Calculated properties

Compound; Symmetry; Case; Theory; Remark; Result
rhombohedral ScInSe2; R3m; -; HSE06 + spin-orbit coupling; -; "undoped conductivity over relaxation time (300 K) 0.0021 ×10¹⁸ per Ω m s; undoped conductivity over relaxation time (600 K) 0.19 ×10¹⁸ per Ω m s; undoped conductivity over relaxation time (900 K) 1.1 ×10¹⁸ per Ω m s"
monoclinic Na3AlH6; P2_1/c; electrons as charge carriers; HSE06 + spin-orbit coupling; -; "highest power factor over relaxation time (with a coefficient of at least 100 microvolt per K, 600 K) 7.3 ×10¹⁰ W/(m K² s); highest power factor over relaxation time (with a coefficient of at least 100 microvolt per K, 900 K) 15 ×10¹⁰ W/(m K² s)"
monoclinic Al3BN4; Cm; valence-band holes; r2SCAN + spin-orbit coupling; -; "highest power factor over relaxation time (300 K) 12 ×10¹⁰ W/(m K² s); highest power factor over relaxation time (600 K) 40 ×10¹⁰ W/(m K² s); highest power factor over relaxation time (900 K) 64 ×10¹⁰ W/(m K² s)"
scheelite-type CaMoO4; -; -; r2SCAN meta-GGA; -; isochoric specific heat at 298 K 0.561 J/(g K)
monoclinic RaNb2O6; P2_1/c; -; r2SCAN meta-GGA; -; "mean phonon frequency (Ra) 73 cm-1; mean phonon frequency (Nb) 254 cm-1; mean phonon frequency (O) 419 cm-1"
orthorhombic KCuPO4; Cmce; absolute temperature 600 K; r2SCAN meta-GGA; -; "median free path (heat carriers) 7.4 nm; median speed (heat carriers) 2.4 km/s; median lifetime (heat carriers) 2.4 ps"
hexagonal BN; -; -; r2SCAN+rVV10; -; "rms displacement at 298 K (B, c) 0.119 Å; rms displacement at 298 K (B, perpendicular to c) 0.052 Å; rms displacement at 298 K (N, c) 0.130 Å; rms displacement at 298 K (N, perpendicular to c) 0.049 Å"
tetragonal BaAg2Sn2; I4/mmm; -; r2SCAN meta-GGA; without LO-TO splitting; highest zone-center phonon frequency 152 cm-1
cubic Nb3Sb2Te5; I-43m; valence-band holes; r2SCAN + spin-orbit coupling; The undoped crystal's own electrons and holes change the coefficient by 10 μV/K or more up to 10¹⁹ per cm³ at 900 K, and the second set's often at heavier doping and lower temperature too. Those values hang on the gap, and on giving electrons and holes the same relaxation time. r2SCAN usually makes a gap too narrow. HSE06 gives these bands a gap of 1.17 eV; "Seebeck coefficient at 900 K (doping 1e+18 per cm³) 305 μV/K; Seebeck coefficient at 900 K (doping 1e+19 per cm³) 537 μV/K; Seebeck coefficient at 900 K (doping 1e+20 per cm³) 357 μV/K; Seebeck coefficient at 900 K (doping 1e+21 per cm³) 162 μV/K"
orthorhombic CoSbS3; Pnma; -; r2SCAN meta-GGA; -; "rms displacement along one axis at 298 K (Co) 0.075 Å; rms displacement along one axis at 298 K (Sb) 0.120 Å; rms displacement along one axis at 298 K (S) 0.090 Å"
triclinic Y2GeO4(CO3); P-1; absolute temperature 600 K; r2SCAN meta-GGA; -; "cubic forces at classical thermal displacements percent of harmonic 19; four phonon percent of heat carrying phonons scattering 16; tunnelling percent of conductivity 31"
ZnF2; Pbcn; holes; HSE06 + spin-orbit coupling; -; "highest power factor over relaxation time (300 K) 52 ×10¹⁰ W/(m K² s); highest power factor over relaxation time (600 K) 62 ×10¹⁰ W/(m K² s); highest power factor over relaxation time (900 K) 63 ×10¹⁰ W/(m K² s)"